[B3LYP-D4/C-PCM] Si–O bond-breaking reaction of the OH⁻ anion with the hafnium silicate cluster SiF₃-OHf(OH)₃ in water, plus 3 explicit H2O, etchant conc. 1 M, proceeding associatively (remark: this method missed its lab check; the metal has fewer neighbors than in many solids, so may react far more easily than its film; the metal may hold too few waters; forms with a further bridge, which can be much lower, were left out): Gibbs energy rise at 25 °C (between the two points that set ωB97M-V's barrier) = 44.0 kJ/mol
[B3LYP-D4/C-PCM] the aqueous cleavage of the Si-Si bond of SiH(SiH3)2-SiH3 (a cluster model of silicon) by water, 6 further explicit waters, in pure water, associative path (remark: this method missed its lab check): Gibbs energy rise at 25 °C (between the two points that set ωB97M-V's barrier) = 148.1 kJ/mol
[B3LYP-D4/C-PCM] cleavage of the Ge–Ge bond in the Ge cluster model Ge(GeH₃)(OH)₂-GeH₃ by aqueous OH⁻, no explicit water beyond the model, etchant concentration 1 mol·L⁻¹, associative mechanism (remark: this method missed its lab check; with so few waters the barrier may be far off; ωB97M-V's barriers for Ge and SiGe are far above those from measured etch rates): Gibbs energy rise at 25 °C (between the two points that set ωB97M-V's barrier) = 61.4 kJ/mol
[B3LYP-D4/C-PCM] aqueous-phase Ge–Ge cleavage reaction of Ge(GeH₃)(OH)₂-GeH₃ (a cluster model for Ge) with F⁻, plus 4 explicit H2O, etchant conc. 1 M, proceeding associatively (remark: this method missed its lab check; ωB97M-V's barriers for Ge and SiGe are far above those from measured etch rates): Gibbs energy rise at 25 °C (between the two points that set ωB97M-V's barrier) = 114.7 kJ/mol
[B3LYP-D4/C-PCM] Nb–O bond cleavage in NbO(OH)₂-ONbO(OH)₂ (a cluster model of Nb₂O₅) by HF together with H₃O⁺ in aqueous solution, reactants plus 3 explicit H2O, preformed etchant complex conc. 1 M, incoming group attaches to the metal first (remark: this method missed its lab check; the metal has fewer neighbors than in many solids, so may react far more easily than its film; the metal may hold too few waters; ωB97M-V's barriers on metals are below measured ones; forms with a further bridge, which can be much lower, were left out): Gibbs energy rise at 25 °C (between the two points that set ωB97M-V's barrier) = 36.5 kJ/mol
[B3LYP-D4/C-PCM] cleavage by HF with H₃PO₄ of the Si–O bond of Si(NH₂)₂(OH)–OSiH₃, a silicon oxynitride cluster, in aqueous medium, with 3 extra water molecules treated explicitly, 1 mol L⁻¹ preassembled etchant, via an associative pathway (remark: this method missed its lab check; probably overstates the barrier, as another protonated group would leave first): Gibbs energy rise at 25 °C (between the two points that set ωB97M-V's barrier) = 63.1 kJ/mol
[B3LYP-D4/C-PCM] the aqueous cleavage of the Ge-O bond of Ge(OH)3-OSiH3 (a cluster model of SiGe's oxide) by OH⁻, 2 further explicit waters, etchant at 1 mol/L, associative path (remark: this method missed its lab check): Gibbs energy rise at 25 °C (between the two points that set ωB97M-V's barrier) = 42.4 kJ/mol
[B3LYP-D4/C-PCM] aqueous Si-N scission with F⁻ as the etching species (SiF₃-NHBH₂ cluster for SiBN), plus 3 explicit H2O, etchant conc. 1 M, proceeding associatively (remark: this method missed its lab check; ωB97M-V's Si-N barriers are far below those from measured etch rates): Gibbs energy rise at 25 °C (between the two points that set ωB97M-V's barrier) = 68.7 kJ/mol
[B3LYP-D4/C-PCM] Ga(NH₂)₂(NH₃)-NHGa(NH₂)₂(NH₃) + H₂O₂(aq) Ga-N bond-cleavage step without O-O scission, on a cluster model of GaN, 3 additional explicit waters, etchant concentration 1 mol/L, via initial coordination of the entering group to the metal (remark: this method missed its lab check; the metal has fewer neighbors than in many solids, so may react far more easily than its film; the metal may hold too few waters; ωB97M-V's barriers on metals are below measured ones; forms with a further bridge, which can be much lower, were left out): Gibbs energy rise at 25 °C (between the two points that set ωB97M-V's barrier) = 35.1 kJ/mol
[B3LYP-D4/C-PCM] aqueous Si-Ge scission with F⁻ as the etching species (Si(OH)₃-Ge(SiH₃)₃ cluster for SiGe), plus 3 explicit H2O, etchant conc. 1 M, proceeding associatively (remark: this method missed its lab check; ωB97M-V's barriers for Ge and SiGe are far above those from measured etch rates): Gibbs energy rise at 25 °C (between the two points that set ωB97M-V's barrier) = 51.9 kJ/mol
[B3LYP-D4/C-PCM] OH⁻-mediated Si–Si scission of SiH₃-SiH₃ (a cluster representing silicon) in aqueous medium, 1 explicit waters beyond the reactants, c(etchant) = 1 mol/L, associative (remark: this method missed its lab check; with so few waters the barrier may be far off): Gibbs energy rise at 25 °C (between the two points that set ωB97M-V's barrier) = 41.6 kJ/mol
[B3LYP-D4/C-PCM] rupture of the Hf–O linkage of Hf(OSiH₃)₂(OH)–OSiH₃ (a molecular model of hafnium silicate) on reaction with H₃PO₄ in water, 3 additional explicit waters, etchant concentration 1 mol/L, via initial coordination of the entering group to the metal (remark: this method missed its lab check; the metal has fewer neighbors than in many solids, so may react far more easily than its film; the metal may hold too few waters; ωB97M-V's barriers on metals are below measured ones; forms with a further bridge, which can be much lower, were left out): Gibbs energy rise at 25 °C (between the two points that set ωB97M-V's barrier) = 62.4 kJ/mol